clean Ru(0001), reaction Ta(NMe2)5 → Ta(NMe2)4* + NMe2* (Ta(NMe2)5 = pentakis(dimethylamido)tantalum) at a full inhibitor layer of (dimethylamino)trimethylsilane (bound by SiMe3(NMe2) → SiC5H14N* + ½ H2; 1.9 per nm²), 1.57 nm² of surface per supercell; r²SCAN+rVV10 (remark: the inhibitors move aside, over an unknown barrier); Bader charge on the reacting Ru atom in the transition state: 0.12 e; Bader charge on the reacting Ta atom in the transition state: 2.53 e; Bader charge on the reacting N atom in the transition state: -1.09 e